According to r²SCAN+U, calcium iron rhenium oxide (Ca3Fe2Re2O12) in P1, #1 has a Fe 3d electron count per atom (filled states) of 6.0, an occupied Fe 3d band centre relative to the VBM of -4.19 eV, a Re 5d electron count per atom (filled states) of 3.9, an occupied Re 5d band centre relative to the VBM of -6.71 eV, an O 2p electron count per atom (filled states) of 5.0 and an occupied O 2p band centre relative to the VBM of -4.19 eV.

According to r2SCAN, intermetallic Ti2NiZn in Pmma, #51 has a first-neighbor distance r(Ti–Ni) of 2.55 angstrom and a first-neighbor distance r(Ti–Zn) of 2.70 angstrom.

At the r²SCAN+rVV10 level, rubidium copper bromide (Rb2CuBr3) in Pnma, #62 shows a mean atoms-in-molecules (AIM) charge on Rb of 0.84 e, a mean atoms-in-molecules (AIM) charge on Cu of 0.50 e and a mean atoms-in-molecules (AIM) charge on Br of -0.72 e.

At the r2SCAN level, intermetallic La5Au3 in P63/mcm, #193 shows an interband contribution to ε2 at 0.5 eV of 93, an interband contribution to ε2 at 0.75 eV of 63, an interband contribution to ε2 at 1 eV of 46, an interband contribution to ε2 at 1.25 eV of 33, an interband contribution to ε2 at 1.5 eV of 30 and an interband contribution to ε2 at 2 eV of 15.

At the r2SCAN level, intermetallic TaNi9In2 in P4/mmm, #123 shows a D(EF) of 0.55 per eV per atom.

At the r²SCAN+rVV10 shifted to the HSE06 gap level, C11H8O3 in P-1, #2 shows a refractive index at 589 nm in a direction 15° from the b axis of 1.55, a principal refractive index at 589 nm (12° from a) of 2.02 and a n(589 nm) at 6° from c of 2.13.

At the r2SCAN level, Y2Cr3O12 (yttrium chromate(VI)) in Fddd, #70 shows an average volume per atom of 13.9 A^3/atom.

According to r2SCAN, yttrium platinum sulfide (Y4PtS2) in Cmcm, #63 has a K0 of 82 GPa.

According to r2SCAN, calcium zinc germanide (CaZnGe) in P63/mmc, #194 has an interband contribution to ε2 at 3 eV of 10 and an interband contribution to ε2 at 5 eV of 7.9.

According to r2SCAN, Pt3Cu4 in R-3 has a heat of formation of -0.14 eV/atom.

At the r2SCAN level, intermetallic Yb2Au in Pnma, #62 (remark: metallic, and in good metals electrons carry most of the heat) shows a ratio of bulk to shear moduli (K/G) of 3.08, a longitudinal speed of sound of 2.50 km/s, a transverse acoustic velocity of 1.19 km/s, a Debye velocity of 1.34 km/s, a ΘD of 134 K and a minimum phonon thermal conductivity of 0.31 W/(m·K).

According to r2SCAN, La2Ni3ZnSn4 in P-4m2 has a wavelength at the reflectance minimum of 400 nm and a reflectivity at the bottom of the spectral dip of 42 %.